Simulation summary

We ran ωB97X-D3(BJ) on the transition state of the gas-phase oxygen transfer NbCp(CO)3 + N2O → NbOCp(CO)3 + N2 (singlet path) and found that its magnitude of the imaginary frequency is 478 cm-1, its Nb-N distance (shorter additional bond between the two reactants) is 2.23 Å, its Nb-N Mayer bond order (shorter additional bond between the two reactants) is 0.63, its Nb-N distance (longer additional bond between the two reactants) is 2.56 Å, its Nb-N Mayer bond order (longer additional bond between the two reactants) is 0.18 and its total Hirshfeld charge on the first reactant's atoms is 0.66 e.

We ran ωB97X-D3(BJ) on the InCl3 + BBr3 → InBrCl2 + BBr2Cl TS (ligand exchange, gas phase) (step 2 of 2 along the singlet reaction coordinate) and found that its magnitude of the imaginary frequency is 106 cm-1 and its total Hirshfeld charge on the first reactant's atoms is 0.08 e.

We ran B3LYP-D4/C-PCM on the third transition state in the aqueous cleavage of the Si-O bond of SiF3-OB(OH)2 (a cluster model of borosilicate glass) by acid hydrolysis with H3O⁺ (3 further explicit waters, etchant at 1 mol/L, associative path; at this point: H transfer) and found that its magnitude of the imaginary frequency is 577 cm-1.

When the transition state of the gas-phase reaction MoCp2 + C6H5OH → MoH(OC6H5)Cp2 (triplet path; second reactant: a molecular model of a phenolic hydroxyl; surface modeled: an oxidised carbon mask, or a resist) is calculated with ωB97X-D3(BJ), the magnitude of the imaginary frequency is 782 cm-1, the total Hirshfeld charge on the first reactant's atoms is 0.48 e and the net spin population on the first reactant's atoms is 1.83.

We ran ωB97X-D3(BJ) on the transition state of the gas-phase abstraction Rh(EtCp)(chd) + H → Rh(cyclo[CH2CHCHCHCHCH])(EtCp) + H2 (doublet path; chd: 1,3-cyclohexadiene) and found that its magnitude of the imaginary frequency is 1227 cm-1, its total Hirshfeld charge on the first reactant's atoms is 0.05 e and its net spin population on the first reactant's atoms is 0.48.

When the Co(CH2CHCH2)(CO)3 + SiH2I2 → CoI(CO)3 + SiH2ICH2CHCH2 TS (ligand exchange, gas phase) (on the S = 1 surface) is calculated with ωB97X-D3(BJ), the magnitude of the imaginary frequency is 208 cm-1, the total Hirshfeld charge on the first reactant's atoms is 0.09 e and the net spin population on the first reactant's atoms is 1.87.

We ran B3LYP-D4/C-PCM on the second transition state in the aqueous cleavage of the In-Sb bond of In(OH)2(H2O)-SbH2 (a cluster model of InSb) by acid hydrolysis with H3O⁺ (3 further explicit waters, etchant at 1 mol/L, hydrolysis; at this point: In-Sb breaks) and found that its magnitude of the imaginary frequency is 46 cm-1.

We ran ωB97X-D3(BJ) on the transition state of the gas-phase abstraction Co(tmeda)Cl2 + OH → Co(CH3N(CH3)CH2CHN(CH3)CH3)Cl2 + H2O (triplet path; tmeda: tetramethylethylenediamine) (remark: spin-contaminated) and found that its magnitude of the imaginary frequency is 1039 cm-1, its total Hirshfeld charge on the first reactant's atoms is 0.07 e and its net spin population on the first reactant's atoms is 2.61.